Computed values

formula	case	functional	remark	result
amorphous oxide of In and Ga in the atomic ratio 1:2	O atom (bonded to 3 Ga; 2.50 Å from the defect) at an O vacancy (charge +2; the missing O was bonded to 1 In and 2 Ga; nearest metals Ga at 1.7 Å, Ga at 2.0 Å, In at 2.5 Å, Ga at 3.0 Å and Ga at 3.0 Å)	HSE06 on r2SCAN geometries	such values missed their lab check; a learned potential made the glass	¹⁷O quadrupole coupling C_Q (eQV_zz/h) 5.96 MHz
amorphous In-Ga-Zn-O (In:Ga:Zn = 3:2:1)	O atom (bonded to 1 In, 1 Ga and 2 Zn; 3.36 Å from the defect) at an O vacancy (charge +2; the missing O was bonded to 1 In, 2 Ga and 1 Zn; nearest metals In at 2.3 Å, Zn at 2.4 Å, Ga at 2.6 Å, Ga at 2.7 Å and Ga at 3.1 Å)	HSE06 on r2SCAN geometries	such values missed their lab check; a learned potential made the glass	¹⁷O quadrupole coupling C_Q (eQV_zz/h) -2.65 MHz
amorphous In-Ga-Zn oxide (In:Ga:Zn = 5:1:3)	O atom (bonded to 3 In and 1 Zn; 3.61 Å from the defect) at an O vacancy (charge +2; the missing O was bonded to 1 In and 3 Zn; nearest metals Zn at 2.2 Å, In at 2.2 Å, Zn at 2.3 Å, Zn at 2.3 Å and In at 2.8 Å)	HSE06 on r2SCAN geometries	such values missed their lab check; a learned potential made the glass	¹⁷O quadrupole coupling C_Q (eQV_zz/h) 2.27 MHz
amorphous oxide of Ga and Zn in the atomic ratio 1:1	O atom (bonded to 1 Ga and 3 Zn; 3.63 Å from the defect) at interstitial H (charge -1; as H on metal; nearest metals Zn at 1.7 Å, Ga at 1.8 Å, Zn at 2.6 Å, Ga at 2.7 Å and Zn at 2.7 Å)	HSE06 on r2SCAN geometries	such values missed their lab check; a learned potential made the glass; usually not the lowest form at this charge	¹⁷O quadrupole coupling C_Q (eQV_zz/h) -3.81 MHz
amorphous oxide of In and Zn in the atomic ratio 1:3	O atom (bonded to 2 In and 2 Zn; 3.33 Å from the defect) at interstitial H (charge +1; as a hydroxyl; nearest metals Zn at 2.3 Å, Zn at 2.5 Å, Zn at 2.5 Å, Zn at 2.5 Å and In at 2.6 Å)	r²SCAN	such values missed their lab check; a learned potential made the glass	¹⁷O quadrupole coupling C_Q (eQV_zz/h) 1.15 MHz; EFG asymmetry parameter η 0.70
amorphous In-Ga-Zn-O (In:Ga:Zn = 2:1:1)	O atom (bonded to 4 In; 3.32 Å from the defect) at two interstitial H from a split H2 (charge 0; as one H on metal and a hydroxyl; the metals nearest to either H are In at 1.7 Å, Zn at 2.5 Å, Ga at 2.6 Å, In at 2.6 Å and Ga at 3.0 Å)	HSE06 on r2SCAN geometries	such values missed their lab check; a learned potential made the glass; the structure isn't a minimum in HSE06	¹⁷O quadrupole coupling C_Q (eQV_zz/h) 2.11 MHz
amorphous oxide of In and Ga in the atomic ratio 1:5	O atom (bonded to 1 In and 2 Ga; 3.26 Å from the defect) at an O vacancy holding two H (charge +2; as one H on metal and a hydroxyl; the missing O was bonded to 1 In and 2 Ga; nearest metals Ga at 1.8 Å, Ga at 1.9 Å, In at 2.5 Å, Ga at 3.2 Å and Ga at 3.6 Å)	LAK on r2SCAN geometries	such values missed their lab check; a learned potential made the glass; the sign means little, as η is near 1	¹⁷O quadrupole coupling C_Q (eQV_zz/h) 3.87 MHz
amorphous Ga-Zn oxide (Ga:Zn = 2:1)	O atom (bonded to 3 Ga; 2.55 Å from the defect) at an O vacancy (charge 0; the missing O was bonded to 2 Ga and 1 Zn; nearest metals Ga at 1.6 Å, Zn at 1.8 Å, Ga at 2.3 Å, Ga at 2.5 Å and Zn at 3.4 Å)	r²SCAN	such values missed their lab check; a learned potential made the glass	¹⁷O quadrupole coupling C_Q (eQV_zz/h) 5.70 MHz; EFG asymmetry parameter η 0.19
amorphous Ga₂O₃	O atom (bonded to 4 Ga at 1.91 to 2.25 Å), quenched, defect-free, sample ID 5	HSE06 on r2SCAN geometries	such values missed their lab check; a learned potential made the glass; the sign means little, as η is near 1	¹⁷O quadrupole coupling C_Q (eQV_zz/h) 2.33 MHz
amorphous In-Ga-Zn-O (In:Ga:Zn = 1:3:6)	O atom (bonded to 1 Ga and 3 Zn; 2.83 Å from the defect) at an O vacancy holding one H (charge -1; as H on metal; the missing O was bonded to 2 Ga and 2 Zn; nearest metals Zn at 1.8 Å, Zn at 2.2 Å, Ga at 2.7 Å, Ga at 3.1 Å and Ga at 3.4 Å)	HSE06 on r2SCAN geometries	such values missed their lab check; a learned potential made the glass; it may ionize in a larger cell; metals trap two of the electrons, and in HSE06 such forms are almost never as stable as charge +1; the sign means little, as η is near 1	¹⁷O quadrupole coupling C_Q (eQV_zz/h) -2.31 MHz
amorphous In-Ga-Zn-O (In:Ga:Zn = 4:2:3)	O atom (bonded to 2 In and 1 Ga; 3.60 Å from the defect) at an O vacancy with one H 3.7 Å away (charge -1; as H on metal; the missing O was bonded to 1 In, 1 Ga and 2 Zn; the metals nearest to the vacant site are Zn at 1.6 Å, In at 2.0 Å, In at 2.2 Å, Zn at 2.3 Å and Ga at 3.0 Å)	LAK on r2SCAN geometries	such values missed their lab check; a learned potential made the glass; it may ionize in a larger cell; metals trap two of the electrons, and in HSE06 such forms are almost never as stable as charge +1; the sign means little, as η is near 1	¹⁷O quadrupole coupling C_Q (eQV_zz/h) -4.90 MHz
amorphous oxide of Ga and Zn in the atomic ratio 1:5	O atom (bonded to 1 Ga and 3 Zn; 2.77 Å from the defect) at an O vacancy (charge 0; the missing O was bonded to 5 Zn; nearest metals Zn at 1.9 Å, Zn at 2.0 Å, Zn at 2.1 Å, Zn at 2.4 Å and Zn at 2.6 Å)	HSE06 on r2SCAN geometries	such values missed their lab check; a learned potential made the glass	¹⁷O quadrupole coupling C_Q (eQV_zz/h) -3.52 MHz
amorphous In-Ga-Zn-O (In:Ga:Zn = 2:1:2)	O atom (bonded to 2 In and 1 Zn; 3.86 Å from the defect) at an O vacancy (charge +2; the missing O was bonded to 2 In and 1 Ga; nearest metals Ga at 2.0 Å, In at 2.2 Å, In at 2.5 Å, Ga at 3.3 Å and Zn at 3.6 Å)	r²SCAN	such values missed their lab check; a learned potential made the glass; includes a lasting rearrangement of the glass	¹⁷O quadrupole coupling C_Q (eQV_zz/h) 1.93 MHz; EFG asymmetry parameter η 0.38
amorphous oxide of Ga and Zn in the atomic ratio 5:1	O atom (bonded to 3 Ga at 1.85 to 1.89 Å) (the highest in coupling of 3 such), quenched, defect-free, sample ID 6	HSE06 on r2SCAN geometries	such values missed their lab check; a learned potential made the glass	¹⁷O quadrupole coupling C_Q (eQV_zz/h) 6.63 MHz
amorphous oxide of In and Ga in the atomic ratio 1:1	O atom (bonded to 3 In and 1 Ga; 3.18 Å from the defect) at an O vacancy (charge 0; the missing O was bonded to 2 In and 1 Ga; nearest metals Ga at 1.6 Å, In at 2.0 Å, In at 2.3 Å, In at 3.6 Å and In at 3.7 Å)	LAK on r2SCAN geometries	such values missed their lab check; a learned potential made the glass	¹⁷O quadrupole coupling C_Q (eQV_zz/h) 1.11 MHz
amorphous In-Ga-Zn-O (In:Ga:Zn = 2:3:1)	O atom (bonded to 1 In and 2 Ga; 2.03 Å from the defect) at interstitial H (charge -1; as a hydroxyl; nearest metals In at 2.6 Å, Ga at 2.8 Å, In at 2.9 Å, Ga at 3.0 Å and In at 3.1 Å)	LAK on r2SCAN geometries	such values missed their lab check; a learned potential made the glass; metals trap two of the electrons, and in HSE06 such forms are almost never as stable as charge +1; includes a lasting rearrangement of the glass	¹⁷O quadrupole coupling C_Q (eQV_zz/h) 4.28 MHz